Calculated properties

Formula & System & Functional & F-Hf bond distance [Å] & F(adsorbate)-Co(surface) bond distance [Å] & Perpendicular height above the outermost heavy atom of the adsorbate-free substrate [Å] \\
\hline
bare Co(0001) slab & F atom (bonded to Hf, and to Co of the surface; one of 2 alike) of intact adsorbed HfF4, adsorption density 1.19 nm⁻² & r2SCAN+rVV10 & 2.01 & 2.09 & 2.3 \\